DFT results

1. As4SeS (Pc), at 3 GPa: rev-vdW-DF2 volume 20 Å³ per atom
2. Fe₃Nd₃Si₈ (Immm): PBE volume 16 Å³ per atom
3. InGaAl2O6 (Cm), +1% uniaxial strain along [001]: PBE calculated band gap 2.8 eV
4. Fe₆ErGe₆ (P6/mmm): PBE formation energy -0.3 eV per atom